A Si atom (in SiH; bonded to H, and to O and 2 Ir of the surface) of reacted SiH2 (split into SiH (on Ir and O) and H (on Ir)) on Ir(111) with a quarter monolayer of O adsorbed at fcc hollows in a (2×2) pattern (at a coverage of 0.98/nm²) was studied in PBEsol ΔSCF on r²SCAN+rVV10 geometries (remark: its lab check passed, but had no case like this; other products may be lower), where its Si 2p3/2 binding energy (referenced to the Fermi level, calibrated to one measured line) equals 99.83 eV.

Within r²SCAN, Gd-substituted polar orthorhombic Hf0.5Zr0.5O2 with Gd on 6.25% of cation sites and 1.56% of the O sites vacant to compensate it (in-plane cell vectors of the polar phase's (001) plane scaled by +1% biaxial strain, own orientation of lowest energy, one special quasi-random Hf15Zr15Gd2O63 cell) (remark: not checked against measurements) is found to have a minimum pseudocubic lattice parameter of 5.049 angstrom, an intermediate edge length of the pseudocubic cell of 5.121 angstrom and a largest of the three pseudocubic cell lengths of 5.337 angstrom.

Within r²SCAN+rVV10//rev-vdW-DF2, the dissociation of adsorbed BO into adsorbed B and adsorbed O on the Si-terminated (111) surface of C54 TiSi2 (remark: not checked against measurements; the surface itself rearranges) is found to have a ΔE of reaction with adsorbates at infinite separation of -0.44 eV.

A Zn atom (bonded to 4 O at 1.92 to 2.09 Å) in underdense amorphous InGaZnO4 of density 5.53 g/cm³ (no defects, quench #3) was studied in HSE06 on r²SCAN geometries (remark: such values missed their lab check; a learned potential made the glass), where its ⁶⁷Zn quadrupolar coupling constant C_Q equals 23.1 MHz.

Within r²SCAN, interstitial molecular O2 in amorphous In-Ga-Zn-O with In:Ga:Zn of 2:1:2 (at a site next to a void, relaxing in charge state 0 to triplet O2 with one O not bonded to any metal and the other bonded to Zn at 2.44 Å, Fermi level at the CBM, relative to O2 gas) (remark: a learned potential made the glass; not checked against measurements, and a related check on crystals missed; without dispersion; one site in one model) is found to have an E^f (q = 0) of 0.56 eV.

Within BEEF-vdW on rev-vdW-DF2 geometries, an ordered monolayer of the alkyne C14H26 (R-C≡CH → RCC* + ½ H2, R = dodecyl) on bare Cu(111) (3.64 molecules per nm², 1 per cell) (remark: this kind of calculation missed its lab check; such changes were mostly too negative) is found to have a ΔWF upon coating of -1.61 eV.

an O vacancy holding one H in amorphous In-Ga oxide (In:Ga = 1:2) (site neighbors: 1 × In and 3 × Ga, 3-site mean, Fermi level: CBM, references: ½O2, ½H2) was studied in HSE (remark: a learned potential made the glass; not checked against measurements; some of its traps are shallow in r2SCAN, and may ionise in a larger cell), where its E^f (q = -1) equals 5.24 eV.

H2 adsorbed on a full inhibitor layer of acetic acid (bound by AcOH + OH* → C2H3O2* + H2O; 0.7 per nm²) on amorphous SiO2 with a methylated surface, used as a model of SiOCH, having 2.8 Si-CH3 and 1.4 OH per square nanometer (slab cell with a surface area of 1.45 nm²) was studied in transition-state theory on ωB97M-V//r²SCAN+rVV10 (remark: r2SCAN+rVV10 missed its lab check on layers' densities and losses; one patch of a glass that a learned potential made; the slab may have a lower form), where its lg(k_des/s⁻¹), molecular desorption, T = 150 °C equals 12.5, its lg(k_des/s⁻¹), molecular desorption, T = 250 °C equals 12.5, its lg(k_des/s⁻¹), molecular desorption, T = 350 °C equals 12.5 and its lg(k_des/s⁻¹), molecular desorption, T = 450 °C equals 12.4.

Within optB88-vdW on rev-vdW-DF2 geometries, an ordered monolayer of the carboxylic acid C9H18O2 (R-COOH → RCOO* + ½ H2, R = octyl) on bare Ru(0001) (3.97 molecules per nm², 1 per cell) (remark: this kind of calculation missed its lab check; such changes were mostly too negative; noisy by about 0.05 eV) is found to have a ΔWF upon coating of -1.55 eV.

Within RPBE//rev-vdW-DF2, the reaction SiH3Cl* → SiH2Cl* + H* on Si-terminated ZrSi2(021) (axes c < a < b) (remark: not checked against measurements) is found to have a ΔE of reaction with adsorbates at infinite separation of -1.06 eV.

the aqueous reaction Si(NHSiH3)2F-NHSiH3 + H2PO4⁻ (Si–N scission, SiN_x cluster model) (3 added explicit waters, c(etchant) = 1 mol/L, along the associative path) was studied in PBE0-D3(BJ)/SMD//B3LYP-D4 (remark: this method missed its lab check; ωB97M-V's Si-N barriers are far below those from measured etch rates), where its effective activation Gibbs energy at 25 °C (maximum rise above the lowest preceding minimum, reactants included) equals 39.1 kJ mol⁻¹ and its base-10 logarithm of the per-bond Eyring rate in s⁻¹ at 25 °C and an etchant concentration of 1 mol L⁻¹ equals 5.9.

Within transition-state theory on rev-vdW-DF2//r²SCAN+rVV10, the reaction O-H* + Ru(tmm)(CO)3 → O-Ru(CO)3(tmm·H)* (Ru(tmm)(CO)3 = tricarbonyl(trimethylenemethane)ruthenium) at a full inhibitor layer of acetylacetone (enol) (bound by Hacac + OH* → C5H7O2* + H2O; 2.0 per nm²), less one molecule per cell, on amorphous TiO2 surface with an OH density of 4.1 nm⁻² (at a gas pressure of 10 Pa, in a 1.46 nm² simulation cell) (remark: not checked against measurements; one patch of a glass that a learned potential made; with estimated vibrations) is found to have an Arrhenius activation energy for reaction from the adsorbed state (250 °C) of 1.00 eV, a common logarithm of the forward reaction rate coefficient (per second, from the adsorbed state) at 250 °C of 3.1, a lg(k_rev/s⁻¹), T = 250 °C of 6.6 and a log10(r_fwd / s⁻¹) per site at 250 °C, reverse reaction neglected of -5.4.